Formula & Space group & Case & Functional & Remark & Surface formation energy [J/m2] \\
\hline
Ga₅O₆N & P6₃mc & (10-10) surface & r²SCAN+rVV10 & may be polar & 2.12 \\
Rh₃Ni₂Ca & P6/mmm & (21-32) surface, NM calculation & DFT (r2SCAN) & - & 1.96 \\
Ga₄ZrTm & Imm2 & (001) surface & DFT (r2SCAN) & - & 1.39 \\
ordered AlSb₀.₅As₀.₅ & Pmn2₁ & (110) surface & r²SCAN+rVV10 & - & 1.00 \\